First-principles data

PBE+D3(BJ) run on CdI2-type titanium ditelluride, Sb_Te, 1 in 18 finished: a = 3.691 Å, c-axis lattice parameter = 6.339 Å, average distance from the impurity site to the 3 nearest atoms = 2.785 Å, ΔV/V (per-atom volumes) = -0.838 %
PBEsol run on Ba₂Sr₃CdO₆ (space group Pmm2, #25) finished: average distance between Ba and its 6 nearest neighbours = 2.664 Å
PBE run on TaNbP2 (space group Pc), Si substituting for P (site 2 of 2), 12.5% Si finished: calculated ε(lowest unoccupied) − ε(highest occupied) = 0.000 eV
EAM (force field) run on TaW(110) slab (space group Cmme, #67), 6.6 Å film finished: E_surf = 2.64 J m⁻²
LDA run on L12 PtAu₃, Zn_Pt, 1 in 8 (remark: doubtful: it includes the strain energy of another functional's geometry) finished: energy of substitution = -1.11 eV
PBEsol run on In₃GaS₄ (space group Pm, #6) finished: incompressibility = 34 GPa
PET-OMat-S+D3(BJ) (machine-learned potential) run on Sn₂GeSSe₅ (space group Cm, #8) finished: polycrystalline shear modulus in the Voigt-Reuss-Hill approximation = 16.10 GPa, Hill-averaged Young's modulus = 41.73 GPa, Poisson's ratio (Voigt–Reuss–Hill average) = 0.296
PBE run on MnIrB₄(110) slab (space group Pmm2, #25), 7.3 Å film (remark: doubtful) finished: DOS within ~0.2 eV of EF = 0.440 states/eV per atom
PBEsol run on Pt₇PdGeSi₇ (space group Pm, #6) finished: DOS within ~0.4 eV of EF = 0.261 states/eV per atom
HSE06 run on wurtzite zinc(II) selenide (space group P6₃mc, #186), As_Se, 5.56% As finished: calculated widest band gap in the vicinity of the Fermi level = 1.969 eV, calculated ε(lowest unoccupied) − ε(highest occupied) = 0.130 eV, largest local magnetic moment (spin contribution) = 0.188 μB [observed: undoped ZnSe (wurtzite, P63mc): band gap = 2.83 eV (300 K, direct)]
LDA run on MnP-type PdGe (space group Pnma), (010) surface, 5.3 Å film finished: DOS within ~0.4 eV of EF = 0.442 states/eV per atom
PBEsol run on CaIn₂Si₂ (space group P2, #3), Ge_Si (5-fold site), 1 in 12 finished: energy of substitution = -0.41 eV